Computed values

formula  space group  functional  result
Mg2BeN2  I4/mmm  r2SCAN+rVV10  E$_f$ -0.98 eV atom⁻¹
FrCuF3  C2221  DFT (r2SCAN)  maximum local magnetic moment 0.73 μ_B; saturation magnetization 0.00 T; E(lowest non-FM order) − E(FM) -30 meV per magnetic atom